Simulation summary

## sapphire (aluminum oxide), vanadium-on-Al substitution, charge -1, spin 3/2, about C3 symmetry, nucleus: O with 3 Al at 1.81 to 1.96 Å and 1 V at 2.08 Å, 2.08 Å from the atom with the most spin, mean of 3 alike
HSE06 results
isotropic ¹⁷O hyperfine coupling a: 0.91 MHz
axial ¹⁷O hyperfine coupling b (A∥ = a + 2b): 0.61 MHz
quadrupole coupling eQVzz/h of ¹⁷O: 2.53 MHz
field-gradient asymmetry η: 0.65
net spin on the atom (in its Voronoi cell): 0.035 electrons
net p spin on the atom (in its PAW sphere): 0.003 electrons

## monoclinic hafnia, H–W complex (H_i–W_Hf), charge +1, spin 1, about C1 symmetry, nucleus: O with 1 W at 2.01 Å and 2 Hf at 2.07 to 2.16 Å, 2.01 Å from the atom with the most spin
HSE06 results
isotropic ¹⁷O hyperfine coupling a: -0.53 MHz
axial ¹⁷O hyperfine coupling b (A∥ = a + 2b): -2.86 MHz
quadrupole coupling eQVzz/h of ¹⁷O: -2.35 MHz
field-gradient asymmetry η: 0.65
net spin on the atom (in its Voronoi cell): 0.069 electrons
net p spin on the atom (in its PAW sphere): 0.021 electrons

## ordered Hf0.5Zr0.5O2 [Pc, No. 7], W–Mg complex (WHf–MgHf), polar orthorhombic phase, Hf and Zr in alternate (001) planes, charge -1, spin 1/2, about C1 symmetry, nucleus: O with 2 Zr at 2.13 to 2.22 Å, 1 W at 2.15 Å and 1 Mg at 2.16 Å, 2.15 Å from the atom with the most spin
DD-PBE0 on HSE06 geometries results
isotropic ¹⁷O hyperfine coupling a: -0.80 MHz
axial ¹⁷O hyperfine coupling b (A∥ = a + 2b): -4.38 MHz
net spin on the atom (in its Voronoi cell): 0.032 electrons

## low quartz (silicon dioxide), S–Ga complex (SO–GaSi), charge 0, spin 1/2, about C1 symmetry, nucleus: O with 1 Si at 1.59 Å and 1 Ga at 1.79 Å, 2.89 Å from the atom with the most spin
r2SCAN on HSE06 geometries results
remark: in a test radical the isotropic part was over 25% off the all-electron value
isotropic ¹⁷O hyperfine coupling a: -18.1 MHz
axial ¹⁷O hyperfine coupling b (A∥ = a + 2b): -11.3 MHz

## m-zirconium dioxide, O–Cl complex (O_i–Cl_O), charge -2, spin 1/2, on the O site with 3 Zr at a mean 2.09 Å, about C1 symmetry, nucleus: O with 4 Zr at 2.12 to 2.28 Å, 2.12 Å from the atom with the most spin
DD-PBE0 on HSE06 geometries results
isotropic ¹⁷O hyperfine coupling a: 1.15 MHz
axial ¹⁷O hyperfine coupling b (A∥ = a + 2b): -6.20 MHz
quadrupole coupling eQVzz/h of ¹⁷O: -0.41 MHz
net spin on the atom (in its Voronoi cell): 0.065 electrons

## β-gallium(III) oxide, Si–Fe complex (SiGa–FeGa), charge +1, spin 5/2, on the Ga site with 4 O at a mean 1.84 Å and the Ga site with 6 O at a mean 2.00 Å, about Cs symmetry, nucleus: O with 2 Ga at 1.83 to 1.94 Å and 1 Fe at 1.95 Å, 1.95 Å from the atom with the most spin, mean of 2 alike
HSE06 results
isotropic ¹⁷O hyperfine coupling a: -13.3 MHz
axial ¹⁷O hyperfine coupling b (A∥ = a + 2b): -2.60 MHz
quadrupole coupling eQVzz/h of ¹⁷O: 4.41 MHz
field-gradient asymmetry η: 0.68
net spin on the atom (in its Voronoi cell): 0.140 electrons
net s spin on the atom (in its PAW sphere): 0.008 electrons